{"formula": "W3Ru4Ti", "sg": "I4/mmm", "xc": "PET-OMat-S (machine-learned potential)", "second-order elastic constant C44 [GPa]": 95.75, "Poisson's ratio (Voigt–Reuss–Hill average)": 0.361, "longitudinal acoustic velocity (polycrystalline average) [km s⁻¹]": 5.184, "transverse elastic wave velocity in the polycrystal [km s⁻¹]": 2.414, "Debye temperature derived from elastic moduli [K]": 328.1}
{"formula": "intermetallic MoPt3", "sg": "R-3m", "xc": "MACE-MPA-0 (machine-learned potential)", "second-order elastic constant C44 [GPa]": 65.01, "Poisson's ratio (Voigt–Reuss–Hill average)": 0.361, "longitudinal acoustic velocity (polycrystalline average) [km s⁻¹]": 4.475, "transverse elastic wave velocity in the polycrystal [km s⁻¹]": 2.085, "Debye temperature derived from elastic moduli [K]": 279.9}
{"formula": "intermetallic Y2AuCu", "sg": "Fm-3m", "xc": "r²SCAN", "second-order elastic constant C44 [GPa]": 36.02, "Poisson's ratio (Voigt–Reuss–Hill average)": 0.321, "longitudinal acoustic velocity (polycrystalline average) [km s⁻¹]": 4.010, "transverse elastic wave velocity in the polycrystal [km s⁻¹]": 2.060, "Debye temperature derived from elastic moduli [K]": 245.2}
{"formula": "Hf2Cu2AlSiAs2", "sg": "P-4m2", "xc": "PET-OMat-S (machine-learned potential)", "second-order elastic constant C44 [GPa]": 61.45, "Poisson's ratio (Voigt–Reuss–Hill average)": 0.306, "longitudinal acoustic velocity (polycrystalline average) [km s⁻¹]": 4.667, "transverse elastic wave velocity in the polycrystal [km s⁻¹]": 2.469, "Debye temperature derived from elastic moduli [K]": 324.0}
{"formula": "cadmium tin sulfide Cd4SnS5", "sg": "R-3m", "xc": "MACE-MPA-0 (machine-learned potential)", "second-order elastic constant C44 [GPa]": 29.93, "Poisson's ratio (Voigt–Reuss–Hill average)": 0.326, "longitudinal acoustic velocity (polycrystalline average) [km s⁻¹]": 4.302, "transverse elastic wave velocity in the polycrystal [km s⁻¹]": 2.188, "Debye temperature derived from elastic moduli [K]": 262.0}
{"formula": "cesium tantalum fluoride CsTaF3", "sg": "P63/mmc", "xc": "PET-MAD-S 1.6 (machine-learned potential)", "second-order elastic constant C44 [GPa]": 16.69, "Poisson's ratio (Voigt–Reuss–Hill average)": 0.337}
{"formula": "yttrium lithium oxide YLiO2", "sg": "P63/mmc", "xc": "PBEsol", "second-order elastic constant C44 [GPa]": -1.05}
{"formula": "InAlO3", "sg": "R3c", "case": "on the lattice of BiAlO3", "xc": "MACE-MPA-0 (machine-learned potential)", "second-order elastic constant C44 [GPa]": 50.79, "Poisson's ratio (Voigt–Reuss–Hill average)": 0.253, "longitudinal acoustic velocity (polycrystalline average) [km s⁻¹]": 5.913, "transverse elastic wave velocity in the polycrystal [km s⁻¹]": 3.402, "Debye temperature derived from elastic moduli [K]": 496.7}